Calculated properties

HSE06 hybrid DFT predicts that a 2D slab of Ta<sub>2</sub>WMoO<sub>11</sub> in #160 (2 layers) has a mean electron mass of 0.59 m_e. r2SCAN meta-GGA gives Ga substituting for Pt in CoPt<sub>2</sub>Ni<sub>9</sub> in #123 (1 in 8) a density of states within about 0.4 eV of the Fermi level of 1.018 states/eV per atom, a spin polarisation near the Fermi level of -69.37 %, a net spin moment of the cell of 37.07 μB and a largest spin moment on one atom of 2.091 μB. rMS-RPBEl predicts that a (100) film of CaIrSn (about 11 Å thick (on the ordered crystal's own axes), with La for the outermost Ca) has a density of states within about 0.2 eV of the Fermi level of 0.524 states/eV per atom. BEEF-vdW predicts that Nb<sub>2</sub>WMo<sub>6</sub> in #12 has a density of states within about 0.2 eV of the Fermi level of 0.538 states/eV per atom. r2SCAN meta-GGA gives the (11-20) surface of NaLiCuF6 in P312 (7.5 Å film) a surface energy of 0.51 J/m2. PET-OMat-S (machine-learned potential) predicts that ordered FeSi<sub>0.75</sub>Ge<sub>1.25</sub> in #5 has a bulk modulus of 123 GPa. DFT (PBEsol) gives the (0 0 1) surface of YAu<sub>2</sub> in #139 (17.9 Å film) a work function of 4.78 eV. r2SCAN meta-GGA predicts that a (110) surface slab of Ta<sub>5</sub>W<sub>4</sub>Ru (about 9 Å thick, with Ni for the outermost Ru) has a density of states within about 0.2 eV of the Fermi level of 0.768 states/eV per atom. r2SCAN meta-GGA gives the (1 1 0) surface of half-Heusler ZrIrAs (12.9 Å film) a mean distance to the nearest neighbour of 2.588 Å, a distance between the film's outermost nuclei of 10.90 Å and a shortest distance between two atoms of 2.480 Å. DFT (PBEsol) predicts that Ag<sub>2</sub>ZnSiTe<sub>4</sub> in #121 has a calculated gap between filled and empty levels of 0.079 eV. HSE06+D3(BJ) gives a 2D slab of Nb<sub>2</sub>WS<sub>5</sub>Se in #8 (1 layer) a density of states within about 0.2 eV of the Fermi level of 0.485 states/eV per atom. DFT (PBEsol) predicts that MnFeAs in F-43m has a density of states within about 0.2 eV of the Fermi level of 0.880 states/eV per atom, a mean Fermi velocity of 1.631 10⁵ m/s, a spin polarisation near the Fermi level of 99.98 %, a shear modulus (Hill average) of 72.93 GPa, a Young's modulus (Hill average) of 191.5 GPa and an elastic constant C11 of 259.5 GPa. MACE-MPA-0+D3(BJ) (machine-learned potential) predicts that a 2D slab of YTeBr in #59 (1 layer) has a cleavage energy of 0.19 J/m2. HSE06 hybrid DFT predicts that the (11-20) surface of HgBiAs in #156 (4.1 Å film) has a calculated smallest direct gap of 0.745 eV. PET-OMat-S (machine-learned potential) predicts that Sr3Au2Al7 in R-3m has a lowest optical phonon at the zone centre (negative if imaginary) of 62.65 cm⁻¹. r2SCAN meta-GGA predicts that a neutral Cr vacancy in CrPd2Au in P4/mmm (32-atom cell) has a density of states within about 0.4 eV of the Fermi level of 0.887 states/eV per atom, a spin polarisation near the Fermi level of 48.97 %, a net spin moment of the cell of 25.43 μB and a largest spin moment on one atom of 3.682 μB.